Calculated properties

Q: What does PBEsol on r2SCAN+rVV10 geometries give for an isolated slab with 6 metal-atom layers built from bulk ferroelectric Pca21 ZrO2 in the (111) orientation (polar axis c, with 1 × (OH⁻ added on the positive face and H⁺ added on the negative face), doped with 1 Al for Zr and 1 interstitial H per 46 Å² cell, dopants in the outermost cation layer at the polarization's positive face) (remark: the same calculation in r2SCAN+rVV10 missed its lab check)?
A: The energy change on moving Al from the slab center to the given site (negative if downhill) is -1.155 eV per Al.